Simulation summary

With r2SCAN+rVV10, we obtain for Sn4HfSe9Te (#156) (remark: without LO-TO splitting) a highest zone-center phonon of 258 cm-1.
With GGA-PBEsol, we obtain for PtAu2 (#71) (remark: without LO-TO splitting) a highest zone-center phonon of 143 cm-1.
Calculations on Ga4CuAu (#123) with PET-OMat-S (machine-learned potential) (remark: without LO-TO splitting) yield a highest zone-center phonon of 200 cm-1.
With MACE-MPA-0 (machine-learned potential), we obtain for Cu4PtNb (#216) ((110)-plane biaxial strain: +1.6%, cell clamped out of plane) (remark: without LO-TO splitting) a highest zone-center phonon of 295 cm-1.
With SevenNet-l3i5 (machine-learned potential), we obtain for Ga3V2 (#12) (fixed V2Al3 cell) (remark: doubtful: it relaxed to a cell whose proportions differ from the given one's by over 8%; without LO-TO splitting) a highest zone-center phonon of 273 cm-1.
With GGA-PBEsol, we obtain for RuInNaH6 (#149) (remark: without LO-TO splitting) a highest zone-center phonon of 1981 cm-1.
Calculations on MgCd2S3 (Cmc21) with r2SCAN+D3(BJ) (remark: without LO-TO splitting) yield a highest zone-center phonon of 352 cm-1.
Calculations on HfNb2C3 (#71) with PET-MAD-S 1.6 (machine-learned potential) (remark: without LO-TO splitting) yield a highest zone-center phonon of 628 cm-1.
Calculations on ordered Pt2Si0.5Ge0.5 (#74) with GGA-PBEsol (remark: without LO-TO splitting) yield a highest zone-center phonon of 448 cm-1.
With MACE-MPA-0 (machine-learned potential), we obtain for V2PtGa (P4/mmm) (remark: without LO-TO splitting) a highest zone-center phonon of 203 cm-1.
Calculations on AlLi2 (#63) with r²SCAN (remark: without LO-TO splitting) yield a highest zone-center phonon of 403 cm-1.
With MEAM (force field), we obtain for L10 PtV ((100)-plane biaxial strain: +4.5%, cell clamped out of plane) (remark: without LO-TO splitting) a highest zone-center phonon of 420 cm-1.
Calculations on Mg2GeSiP4 (#82) with HSE (remark: without LO-TO splitting) yield a highest zone-center phonon of 480 cm-1.
Calculations on Au2GaAlO4 (P-6m2) with r2SCAN+D4 (remark: without LO-TO splitting) yield a highest zone-center phonon of 792 cm-1.
With HSE, we obtain for Cd5Se3Te2 (Imm2) (+0.8% biaxial strain in the (010) plane) (remark: without LO-TO splitting) a highest zone-center phonon of 186 cm-1.
Calculations on silver fluoride (#194) with PBEsol+D3(BJ) (remark: doubtful: it relaxed to a cell whose proportions differ from the given one's by over 8%; without LO-TO splitting) yield a highest zone-center phonon of 349 cm-1.
Calculations on Hf2RhCu3 (P4mm) with PET-OMat-S (machine-learned potential) (remark: without LO-TO splitting) yield a highest zone-center phonon of 193 cm-1.
With r²SCAN, we obtain for ordered Si0.5Ge0.25Sn0.25 (#8) (-0.5% axial strain in the [010] direction) (remark: without LO-TO splitting) a highest zone-center phonon of 432 cm-1.
With LDA, we obtain for BiSb3P4Te4 (P1) (remark: without LO-TO splitting) a highest zone-center phonon of 384 cm-1.
Calculations on RhMgSb (#216) with HSE (remark: without LO-TO splitting) yield a highest zone-center phonon of 249 cm-1.
With r2SCAN+D3(BJ)-ATM, we obtain for AuLa2LiO2Se2 (#115) ((001)-plane biaxial strain: +2.4%, cell clamped out of plane) (remark: without LO-TO splitting) a highest zone-center phonon of 422 cm-1.
With r2SCAN+rVV10, we obtain for BaSrPb4As4 (P2/m) (remark: without LO-TO splitting) a highest zone-center phonon of 181 cm-1.
With r²SCAN, we obtain for BiInCdMg (#47) (-1.6% axial strain in the [001] direction) (remark: without LO-TO splitting) a highest zone-center phonon of 168 cm-1.
Calculations on BiIn2SbS6 (#31) with GGA-PBEsol (remark: without LO-TO splitting) yield a highest zone-center phonon of 311 cm-1.
With GGA-PBEsol, we obtain for WHf2C3 (#164) (remark: without LO-TO splitting) a highest zone-center phonon of 646 cm-1.
Calculations on Ag2BaSiS4 (#23) with GGA-PBEsol (remark: without LO-TO splitting) yield a highest zone-center phonon of 507 cm-1.
With PET-MAD-S 1.6+D3(BJ) (machine-learned potential), we obtain for ZrAl2ZnN4 (#6) (remark: without LO-TO splitting) a highest zone-center phonon of 767 cm-1.
Calculations on AlNb2C (#166) (under biaxial strain of -1.5% in the (0001) plane) with r²SCAN (remark: without LO-TO splitting) yield a highest zone-center phonon of 662 cm-1.
With PET-OMat-S (machine-learned potential), we obtain for ordered TiP0.25Sb0.75 (#65) (remark: without LO-TO splitting) a highest zone-center phonon of 425 cm-1.
Calculations on NbMo3Al4 (Pm) with GGA-PBEsol (remark: without LO-TO splitting) yield a highest zone-center phonon of 371 cm-1.
Calculations on HfTiSi (I4/mmm) with r²SCAN (remark: without LO-TO splitting) yield a highest zone-center phonon of 351 cm-1.
With r²SCAN, we obtain for SrCuTeF (P4/nmm) (+1.2% uniaxial strain along [100]) (remark: without LO-TO splitting) a highest zone-center phonon of 270 cm-1.